First-principles data

- IrRbCs2O6 [Fm-3m, cubic], metal: Li, role: cathode: r2SCAN meta-GGA V_avg (vs. Li, lower cutoff 1.5 V) 2.26 V, specific capacity Q for Li at potentials ≥ 1.5 V 377 mAh/g, ΔV/V (Li half-cell, discharged to 1.5 V) 36 %